Cu6PbWTe8 [F-43m, cubic] / r2SCAN / mean atomic volume 27.7 A^3/atom
RbReF6 [Fm-3m, cubic] / PBEsol / mean atomic volume 25.5 A^3/atom
K2Sc2As2O [I4/mmm, tetragonal] / r2SCAN+rVV10 / mean atomic volume 22.7 A^3/atom
FeCo5 [Cmmm, orthorhombic] / MACE-MPA-0 (machine-learned potential) / mean atomic volume 11.1 A^3/atom